Calculated properties

r²SCAN+rVV10 on rev-vdW-DF2 geometries gives an ordered monolayer of the thiol C4H10S (R-SH → RS* + H*, R = butyl, H* on a surface anion) on bare rutile TiO2(110) (areal density 5.23 nm⁻², 2-molecule supercell) (remark: not checked against measurements; sensitive to the slab's thickness; not every molecule is bonded to the surface; protons moved, so the layer isn't quite the equation's product) a reaction energy per molecule relative to the uncoated surface and gas-phase molecules (negative = favorable) of -0.92 eV.

optB88-vdW on rev-vdW-DF2 geometries gives an ordered monolayer of the thiol C2H6S (R-SH → RS* + ½ H2, R = ethyl) on bare Ni(111) (3.85 molecules per nm², 1 per cell) (remark: not checked against measurements) a reaction energy per molecule relative to the uncoated surface and gas-phase molecules (negative = favorable) of -1.73 eV.

optB88-vdW on rev-vdW-DF2 geometries predicts that an ordered monolayer of the thiol C6H6S (R-SH → RS* + ½ H2, R = phenyl) on Ag(111) (clean surface) (areal density 3.47 nm⁻², 1-molecule supercell) (remark: not checked against measurements; without the metal adatoms that real thiolates bind) has a reaction energy per molecule relative to the uncoated surface and gas-phase molecules (negative = favorable) of -1.13 eV.

optB88-vdW on rev-vdW-DF2 geometries gives an ordered monolayer of the carboxylic acid C12H24O2 (R-COOH → RCOO* + H*, R = undecyl, H* on a surface anion) on (001) face of bare monoclinic HfO2 (areal density 2.53 nm⁻², 2-molecule supercell) (remark: not checked against measurements; includes a rearrangement of the surface) a reaction energy per molecule relative to the uncoated surface and gas-phase molecules (negative = favorable) of -3.76 eV.

r²SCAN+rVV10 on rev-vdW-DF2 geometries gives an ordered monolayer of the phosphonic acid C12H24F3O3P (R-PO(OH)2 → RPO3H* + H*, R = 12,12,12-trifluorododecyl, H* on a surface anion) on bare Cu2O(111) (2.15 molecules per nm², 2 per cell) (remark: not checked against measurements; a non-stoichiometric surface may be more stable; a proton has passed between the heads, so the equation gives their average form; includes a rearrangement of the surface) a reaction energy per molecule relative to the uncoated surface and gas-phase molecules (negative = favorable) of -3.44 eV.

r²SCAN+rVV10 on rev-vdW-DF2 geometries gives an ordered monolayer of the alkene C4H8 (Si-H* + R-CH=CH2 → Si-CH2CH2R*, R = ethyl) on Si(111) with a full monolayer of atomic H in atop positions (areal density 5.21 nm⁻², 2-molecule supercell) (remark: not checked against measurements) a reaction energy per molecule relative to the uncoated surface and gas-phase molecules (negative = favorable) of -1.39 eV.

r²SCAN+rVV10 on rev-vdW-DF2 geometries predicts that an ordered monolayer of the amine C4H11N (R-NH2 → RNH2*, R = butyl) on Mo(110) (clean surface) (areal density 4.77 nm⁻², 1-molecule supercell) (remark: not checked against measurements) has a reaction energy per molecule relative to the uncoated surface and gas-phase molecules (negative = favorable) of -1.35 eV and a φ (uncoated substrate) of 4.76 eV.

BEEF-vdW on rev-vdW-DF2 geometries gives an ordered monolayer of the thiol C7H8S (R-SH → RS* + ½ H2, R = benzyl) on bare Ru(0001) (4.54 molecules per nm², 2 per cell) (remark: not checked against measurements) a reaction energy per molecule relative to the uncoated surface and gas-phase molecules (negative = favorable) of -1.82 eV and a φ (uncoated substrate) of 5.23 eV.

rev-vdW-DF2 predicts that an ordered monolayer of the phosphonic acid C4H11O3P (R-PO(OH)2 → RPO3* + H2, R = butyl) on bare W(110) (4.04 molecules per nm², 2 per cell) (remark: not checked against measurements) has a reaction energy per molecule relative to the uncoated surface and gas-phase molecules (negative = favorable) of -3.63 eV, an area-normalized reaction energy with respect to the uncoated substrate and the vapor (negative values favorable) of -14.7 eV/nm² and a φ (uncoated substrate) of 5.07 eV.

optB88-vdW on rev-vdW-DF2 geometries gives an ordered monolayer of the carboxylic acid C3H6O2 (R-COOH → RCOO* + ½ H2, R = ethyl) on Cu(100) (clean surface) (areal density 4.51 nm⁻², 2-molecule supercell) (remark: not checked against measurements) a reaction energy per molecule relative to the uncoated surface and gas-phase molecules (negative = favorable) of -1.24 eV.

optB88-vdW on rev-vdW-DF2 geometries predicts that an ordered monolayer of the thiol C12H23F3S (R-SH → RS* + H*, R = 12,12,12-trifluorododecyl, H* on a surface anion) on Al2O3(0001) (α phase, clean surface) (areal density 3.41 nm⁻², 2-molecule supercell) (remark: not checked against measurements) has a reaction energy per molecule relative to the uncoated surface and gas-phase molecules (negative = favorable) of -2.87 eV.

rev-vdW-DF2 gives an ordered monolayer of the carboxylic acid C5H10O2 (R-COOH → RCOO* + ½ H2, R = butyl) on Au(111) (clean surface) (areal density 5.49 nm⁻², 2-molecule supercell) (remark: not checked against measurements; without the herringbone reconstruction) a reaction energy per molecule relative to the uncoated surface and gas-phase molecules (negative = favorable) of -0.04 eV, an area-normalized reaction energy with respect to the uncoated substrate and the vapor (negative values favorable) of -0.2 eV/nm² and a φ (uncoated substrate) of 5.48 eV.

r²SCAN+rVV10 on rev-vdW-DF2 geometries predicts that an ordered monolayer of the alkene C14H28 (Ge-H* + R-CH=CH2 → Ge-CH2CH2R*, R = dodecyl) on Ge(100)-(2×1), with one H on each dimer atom (3.13 molecules per nm², 1 per cell) (remark: not checked against measurements) has a reaction energy per molecule relative to the uncoated surface and gas-phase molecules (negative = favorable) of -2.45 eV.

optB88-vdW on rev-vdW-DF2 geometries gives an ordered monolayer of the phosphonic acid C11H25O3P (R-PO(OH)2 → RPO3H* + H*, R = undecyl, H* on a surface anion) on bare monoclinic WO3(001) (3.69 molecules per nm², 2 per cell) (remark: not checked against measurements; protons moved, so the layer isn't quite the equation's product) a reaction energy per molecule relative to the uncoated surface and gas-phase molecules (negative = favorable) of -3.25 eV.

optB88-vdW on rev-vdW-DF2 geometries gives an ordered monolayer of the phosphonic acid C4H11O3P (R-PO(OH)2 → RPO3H* + ½ H2, R = butyl) on Co(0001) (clean surface) (areal density 3.17 nm⁻², 1-molecule supercell) (remark: not checked against measurements) a reaction energy per molecule relative to the uncoated surface and gas-phase molecules (negative = favorable) of -2.15 eV.

r²SCAN+rVV10 on rev-vdW-DF2 geometries gives an ordered monolayer of the phosphonic acid C6H7O3P (R-PO(OH)2 → RPO3H* + ½ H2, R = phenyl) on bare Ta(110) (5.21 molecules per nm², 2 per cell) (remark: not checked against measurements; a proton has passed between the heads, so the equation gives their average form) a reaction energy per molecule relative to the uncoated surface and gas-phase molecules (negative = favorable) of -3.39 eV.